{"formula": "a Si dangling bond (backed by one Ge, one O and one Si) with added H near the interface of SiO2 on Si0.5Ge0.5(001) strained to Si", "case": "0.7 Å into the Si0.5Ge0.5 from interface 2", "xc": "r2SCAN meta-GGA", "remark": "one site in one model; a lower structure may be missing; the same calculation in HSE06 missed its lab check", "H passivation (binding) energy vs. interstitial H at 8.4 Å depth in Si₀.₅Ge₀.₅, E_F − E_VBM = 0 in Si₀.₅Ge₀.₅, positive if bound [eV]": 2.50, "H binding energy, interstitial reference 8.4 Å into the Si₀.₅Ge₀.₅ (positive = bound), E_F at the Si₀.₅Ge₀.₅ midgap [eV]": 2.38, "H trapping energy relative to the H interstitial 8.4 Å into Si₀.₅Ge₀.₅ (positive = bound), E_F = E_C of Si₀.₅Ge₀.₅ [eV]": 2.17}
{"formula": "a-In–Ga–Zn–O with cation ratio In:Ga:Zn = 2:1:3", "case": "O atom (bonded to 2 In, 1 Ga and 1 Zn; 3.75 Å from the defect) at interstitial H (charge -1; as H on metal; nearest metals Zn at 1.7 Å, In at 1.8 Å, Zn at 2.7 Å, Zn at 2.8 Å and Zn at 3.0 Å)", "xc": "LAK on r²SCAN geometries", "remark": "such values missed their lab check; a learned potential made the glass; usually not the lowest form at this charge; includes a lasting rearrangement of the glass", "C_Q(¹⁷O) [MHz]": 3.09}
{"formula": "the gas-phase ligand exchange SnCl4 + Al(N(CH3)2)3 → Sn(N(CH3)2)Cl3 + Al(N(CH3)2)2Cl", "xc": "ωB97X-D3(BJ)", "reaction entropy change ΔS at 298 K and a pressure of 1 bar [J/(mol K)]": 34.1, "ΔZPE_rxn [kJ/mol]": 0.8}
{"formula": "HfO₂:Be (Pca2₁, 3.12% cation-site substitution, 1.56% of O sites vacant for charge balance)", "case": "(001) film at 0% biaxial strain, one quasi-random Hf31BeO63 cell, uniform polarization reversal with the polar and spacer layers swapping roles", "xc": "r²SCAN+rVV10", "remark": "not checked against measurements", "barrier height for polarization switching [meV per formula unit]": 53.9, "ΔE(reversed − initial), same dopant site occupancy [meV per formula unit]": -0.9, "P_s = ΔP/2 along the c axis [μC/cm2]": 47.4}
{"formula": "wurtzite GaN", "sg": "P6₃mc", "case": "interstitial Ni, neutral, averaged over directions", "xc": "PBEsol (partly with r²SCAN force constants) + T-matrix and Boltzmann transport", "remark": "the same calculation in r2SCAN missed its lab check; rough, as an atom is too loosely held to be harmonic", "phonon thermal conductivity at 300 K and a defect density of 1 × 10¹⁷ cm⁻³ [W m⁻¹ K⁻¹]": 224, "κ_L at 300 K with 1 × 10¹⁸ defects/cm³ [W m⁻¹ K⁻¹]": 217, "lattice thermal conductivity at 300 K for a defect concentration of 1 × 10¹⁹ cm⁻³ [W m⁻¹ K⁻¹]": 175, "lattice contribution to the thermal conductivity at 300 K with 1 × 10²⁰ defects per cm³ [W m⁻¹ K⁻¹]": 72.5, "phononic thermal conductivity at 300 K with 1 × 10²¹ defects per cubic centimetre [W m⁻¹ K⁻¹]": 15.4}
{"formula": "beta-Ga₂O₃", "sg": "C2/m", "case": "vacancy-N pair (Vac(Ga)–N(O)), on the Ga site with 4 O neighbours at a mean 1.84 Å and the O site with 3 Ga neighbours at a mean 1.87 Å, net spin 0 μB at charge +2 and 1 μB at charge +1", "xc": "DD-r²SCAN", "remark": "one charge is never the lowest (negative U); the same atoms are lower as another defect; it has rearranged away from the named sites; such barriers missed their lab check, and real ones can be far lower", "ΔE_b for e⁻ capture (Marcus), initial charge state +2 [eV]": 0.05}
{"formula": "the first intermediate in the aqueous cleavage of the Si-N bond of Si(NHSiH3)2(NH2)-NH2 (a cluster model of silicon nitride) by HO2⁻ (keeping its O-O bond)", "case": "3 further explicit waters, etchant at 1 mol/L, associative path; at this point: adduct", "xc": "ωB97M-V/SMD//B3LYP-D4", "Wiberg bond index of the Si–N bond to the leaving group": 0.72, "IAO charge on the central Si atom [e]": 1.68, "IAO atomic charge on the departing N atom [e]": -0.99, "Si-O Wiberg bond order (new bond)": 0.37}
{"formula": "α-Al₂O₃", "case": "Si-Ca pair (Si(Al)–Ca(Al)), charge -1, spin 1/2, about C1 symmetry, nucleus: Al with 6 O at 1.83 to 2.02 Å, 3.43 Å from the atom with the most spin", "xc": "DD-PBE0 on HSE06 geometries", "remark": "this charge is never the stable one", "e²qQ/h of ²⁷Al [MHz]": 2.94, "net spin within the atom's Voronoi cell [electrons]": 0.007}
{"formula": "(001)-oriented polar orthorhombic HfO₂ (space group Pca2_1) between short-circuited (110)-oriented niobium electrodes", "case": "8 cation planes thick, bcc Nb strained to fit the film, abrupt single-domain model, polarization counted from cubic fluorite", "xc": "PBEsol with a finer k-mesh on r²SCAN+rVV10 geometries", "remark": "the same calculation in r2SCAN+rVV10 missed its lab check; includes any change in the interface's bonding", "change in electron Schottky barrier height on polarization reversal (P away from minus toward the electrode) [eV]": -0.44}
{"formula": "a-SiO₂ terminated by OH at an areal density of 4.1 nm⁻²", "case": "band of the bend of OH bonded to Si (mixed with the Si-O stretch of OH bonded to Si; the higher in wavenumber of 2 such; one mode per cell) at the reacting site before the step O-H* + O-SiCl3* → (O)2SiCl2* + HCl (earlier: SiCl4 binds at O-H and loses Cl as HCl), 1.5 nm² cell", "xc": "rev-vdW-DF2", "remark": "not checked against measurements; one small patch, and a learned potential made the glass", "IR intensity per cell with the field normal to the surface [km/mol]": 50}
{"formula": "short-circuited RuAl/PbTiO₃/RuAl (001) heterostructure with Ru-terminated RuAl and with PbTiO₃ in the tetragonal P4mm phase", "case": "16 cation planes thick, ending in TiO2 below and PbO above, CsCl-type RuAl strained to fit the film, abrupt single-domain model", "xc": "RPBE on r²SCAN+rVV10 geometries", "remark": "not checked against measurements; the electrode is strained by up to 8.0%; carriers spilled into the film in r2SCAN+rVV10, so barriers and fields reflect a pinned band edge, not the interface; such voltages were far off in lab checks, mostly with the wrong sign", "built-in voltage V_bi (top minus bottom electron barrier, D = 0) [V]": 0.16}
{"formula": "tetragonal C1 N1 Ti2", "sg": "I4₁/amd", "case": "Pt substituting for N, an ordered alloy", "xc": "PBEsol on r²SCAN geometries", "remark": "not checked against measurements", "solution energy of Pt relative to bulk Pt and N₂ [eV]": 6.90}
{"formula": "alpha-AlF₃ (011̄2), 6-fold coordinated site", "case": "ligand transfer F* + BBr3 → Br* + BFBr2, which hands Br to a top Al atom (originally bonded to 6 F), 1.92 nm² cell", "xc": "RPBE//r²SCAN+rVV10", "remark": "r2SCAN+rVV10 missed its lab check on barriers; a more strongly bound state lies off this path", "overall activation energy with desorption included, taken as the largest climb from any state to a later one [eV]": 0.63}
{"formula": "reaction AlH3(N(CH3)3)* → AlH3* + N(CH3)3* on Al-terminated Al3Ta(110) precovered with 7.2 Br per nm²", "case": "1.4 nm² cell", "xc": "RPBE//rev-vdW-DF2", "remark": "the layer has a lower arrangement that the search missed; the surface itself rearranges; may include a further rebuilding of the surface; the saddle is mainly another motion than the bond's breaking; it binds differently on the clean surface", "coverage-induced shift of the transition-state energy from its clean-surface value, both relative to the gas phase [eV]": 1.05}
{"formula": "4H-SiC", "sg": "P6₃mc", "case": "O-Ga pair (O(C)–Ga(Si)), in its lowest form at each charge", "xc": "HSE06 hybrid DFT", "remark": "not checked against measurements", "lowest principal elastic dipole moment at charge +1 and E_F = E_v (positive sign: defect expands the lattice) [eV]": 1.3, "elastic dipole P_mid (intermediate eigenvalue, positive for outward expansion of the crystal), charge +1, E_F = VBM [eV]": 4.5, "P_1 in the +1 charge state for E_F = E_v (elastic dipole principal values ordered P_1 ≥ P_2 ≥ P_3, positive for dilatation of the crystal) [eV]": 4.5}
{"formula": "gas-phase ligand exchange Pt(CH3)3Cp + Al(CH3)3 → Pt(CH3)4 + Al(CH3)2Cp", "xc": "PBE0-D3(BJ)//ωB97X-D3(BJ)", "remark": "not checked against measurements", "ΔH_r(T = 298 K) [kJ/mol]": 119.2}
{"formula": "a-InZnO (In:Zn = 1:1)", "case": "In atom (with a share of the trapped electrons; neighbours O at 2.18, 2.23, 2.25 and 2.60 Å; nearest metal In at 3.07 Å; 1.58 Å from the defect) at an O vacancy with one H 2.2 Å away (charge -1; as H on metal; the missing O was bonded to 2 In and 1 Zn; the metals nearest to the vacant site are In at 1.6 Å, In at 1.8 Å, Zn at 2.3 Å, In at 3.2 Å and In at 3.3 Å)", "xc": "r²SCAN ΔSCF", "remark": "not checked against measurements; a learned potential made the glass; the structure isn't a minimum in HSE06; it may ionize in a larger cell; metals trap two of the electrons, and in HSE06 such forms are almost never as stable as charge +1; without the cell's charged background, about 0.2 eV higher per unit of positive charge", "ΔBE(In 3d) relative to the In mean in the defect-free film [eV]": -0.26}
{"formula": "zinc-blende InP", "sg": "F-43m", "case": "Si on In's site next to a vacancy of In, charge -1, C1 symmetry, local vibrational mode: the 2nd highest of 7", "xc": "r2SCAN meta-GGA", "fractional contribution of the defect's silicon atom to the kinetic energy of the mode": 0.56, "fractional contribution to the mode kinetic energy from a P neighbour 2.32 Å away from the Si of the defect": 0.20, "kinetic energy fraction of the mode localized on the larger contributor of the 2 P neighbors at 2.34 Å from the defect Si": 0.11, "fraction of the mode's kinetic energy on a P atom 2.34 Å from the defect's Si atom (smaller fraction of 2 such atoms)": 0.08, "angle between ⟨100⟩ and the displacement of the defect Si atom [degrees]": 19}
{"formula": "a-InZnO (In:Zn = 5:1)", "case": "O atom (bonded to 4 In at 2.15 to 2.23 Å), defect-free, quenched sample 3", "xc": "HSE06 on r²SCAN geometries", "remark": "such values missed their lab check; a learned potential made the glass", "C_Q(¹⁷O) [MHz]": -2.88}
{"formula": "F on O's site in amorphous Ga-Zn oxide (Ga:Zn = 5:1)", "case": "at an O site originally bonded to Ga at 1.81 Å, Ga at 1.92 Å, Zn at 2.02 Å", "xc": "DD-PBE0", "remark": "a learned potential made the glass; not checked against measurements; one site in one model", "Fermi level, counted upwards from the conduction band minimum, at which the ion takes two electrons and parts into a neutral O vacancy and a distant ion (charge +1) [eV]": -0.44}
{"formula": "cubic ordered Ga₀.₈₇₅Al₀.₁₂₅As", "sg": "F4̄3m", "case": "Pt substituting for Al, an ordered alloy", "xc": "r²SCAN with HSE06 band edges", "remark": "such peaks were too low in GaN", "peak emission energy E_em for hole capture at charge -1 (if radiative) [eV]": 0.72}
{"formula": "amorphous In-Ga oxide (In:Ga = 1:1)", "case": "O atom (bonded to 1 In and 2 Ga; 3.57 Å from the defect) at interstitial H (charge -1; as a hydroxyl; nearest metals In at 2.4 Å, Ga at 2.4 Å, Ga at 2.5 Å, Ga at 2.8 Å and Ga at 3.1 Å)", "xc": "r2SCAN meta-GGA", "remark": "not checked against measurements; a learned potential made the glass; it may ionize in a larger cell; metals trap two of the electrons, and in HSE06 such forms are almost never as stable as charge +1; without the cell's charged background, about 0.2 eV higher per unit of positive charge; with the core hole its sign may differ", "initial-state contribution to the O 1s binding energy shift from the average over O atoms in the defect-free film [eV]": 0.07, "initial-state chemical shift of the O 1s XPS binding energy from the same atom's defect-free value [eV]": -0.42}
{"formula": "hydroxylated (1̄11) surface of monoclinic HfO₂ (2.3 terminal OH/nm², 2.3 bridging OH/nm², 2.3 H₂O/nm²)", "case": "O atom (bonded to C; accepting 2 H bonds from O) of intact adsorbed hexafluoroacetylacetone (enol), coverage 0.76 per nm²", "xc": "r²SCAN on r²SCAN+rVV10 geometries", "remark": "at best metastable, as a reacted form is lower; a bond of the surface opens", "Bader atomic charge q(O) in the electronic ground state [e]": -1.21, "final-state Bader charge of O, including the core-hole charge [e]": -0.71, "increase in the adsorbate's Bader electron population with the core hole (an overestimate of the charge transfer)": 0.22}
{"formula": "cubic In1 Sb1", "sg": "F4̄3m", "case": "mode I cleavage on (111), cut between atomic planes 2.84 Å apart, with In outermost on one side and Sb on the other", "xc": "r2SCAN meta-GGA", "traction at a rigid opening displacement of 1.05 Å [GPa]": 8.52, "traction at a rigid opening displacement of 1.4 Å [GPa]": 6.60, "traction at a rigid opening displacement of 1.9 Å [GPa]": 3.80, "traction at a rigid opening displacement of 2.6 Å [GPa]": 1.24, "traction at a rigid opening displacement of 3.6 Å [GPa]": 0.21}
{"formula": "the reaction CHOH* → HCO* + H* on Al/Cu-terminated η2-CuAl(001) (axes b < c < a)", "xc": "rev-vdW-DF2", "remark": "not checked against measurements", "reaction energy relative to isolated adsorbed species, without coadsorbate interactions [eV]": -0.54}
{"formula": "reactant complex of the gas-phase ligand exchange Ni(EtCp)2 + AlCl3 → Ni(EtCp)Cl + Al(EtCp)Cl2", "case": "triplet", "xc": "PW6B95-D3(BJ)//ωB97X-D3(BJ)", "remark": "not checked against measurements", "enthalpy at 298 K with respect to the infinitely separated reactants [kJ/mol]": -89.9}
{"formula": "the reaction Ni(CH2CHCH2)(Cp)* → Ni(CH2CHCH)(Cp)* + H* on Ni/Si-terminated NiSi(111) precovered with 5.2 Cl per nm²", "case": "1.16 nm² cell", "xc": "r²SCAN+rVV10//rev-vdW-DF2", "remark": "the same calculation in rev-vdW-DF2 missed its lab check on clean surfaces' barriers; the layer rearranges into a higher form than its reference, and a lower one may exist; the search may have missed a lower arrangement of the layer; the barrier may be too low, as DFT didn't follow the whole path; it binds differently on the clean surface", "coverage-induced shift of the transition-state energy from its clean-surface value, both relative to the gas phase [eV]": 0.78}
{"formula": "cubic diamond (C)", "case": "O-vacancy complex (Vac(C)–O(C)), net spin 3 μB at charge -1 and 2 μB at charge -2", "xc": "r2SCAN meta-GGA", "remark": "the spin is unsure; the carrier changes its orbital on the way; from an extrapolated curve; such barriers missed their lab check, and real ones can be far lower", "classical barrier for electron capture at charge state -1 (configuration-coordinate diagram) [eV]": 0.03}
{"formula": "β-phase Si₃N₄(0001) at coverages of 6.0 NH₂ nm⁻² and 6.0 NH nm⁻²", "case": "reaction N-H* + W(NtBu)2(NMe2)2 → N-W(NtBu)(NHtBu)(NMe2)2* (addition across a double bond), 1.50 nm² cell", "xc": "rev-vdW-DF2//r²SCAN+rVV10", "remark": "not checked against measurements", "reaction barrier with respect to the adsorbed initial state [eV]": 1.90, "E(TS) − E(separated reactants) [eV]": 1.19, "activation energy of the backward reaction [eV]": 0.99, "overall barrier E_b (biggest climb from any state to a downstream state in the energy diagram) [eV]": 1.90}
{"formula": "gaseous MnCp(CO)2(N2)", "case": "name: dicarbonyl(cyclopentadienyl)(dinitrogen)manganese", "xc": "ωB97M-V//ωB97X-D3(BJ)", "Mn 3d character of the added electron's orbital in the dissociated anion [%]": 38, "C 2p character of the added electron's orbital in the dissociated anion [%]": 37, "O 2p character of the added electron's orbital in the dissociated anion [%]": 21, "portion of the attached electron's MO in the fragmented anion not spanned by the occupied free-atom shells [%]": 4, "spatial extent (rms radius) of the excess-electron orbital in the fragmented anion [Å]": 1.8}
{"formula": "a-InGaO (In:Ga = 3:1)", "case": "O atom (bonded to 3 In; 3.11 Å from the defect) at an O vacancy holding two H (charge 0; as two H on metals; the missing O was bonded to 4 In; nearest metals In at 2.2 Å, In at 2.2 Å, In at 2.2 Å, In at 2.4 Å and In at 3.7 Å)", "xc": "r2SCAN meta-GGA", "remark": "such values missed their lab check; a learned potential made the glass", "C_Q(¹⁷O) [MHz]": 4.78, "quadrupolar asymmetry parameter η_Q": 0.15}
{"formula": "aqueous binding of C₃H₂O₄²⁻ to [Sr(H₂O)₉]²⁺ yielding [Sr(C₃H₂O₄)(H₂O)₇] + 2 H₂O", "case": "ligand, in any protonation state: malonate", "xc": "r²SCAN-D4/SMD//B3LYP-D4 with no outer waters", "remark": "the same calculation in ωB97M-V/SMD missed its lab check; the method's mean absolute error on like measurements is 10.1 log units", "log₁₀ K_bind (25 °C)": 7.2}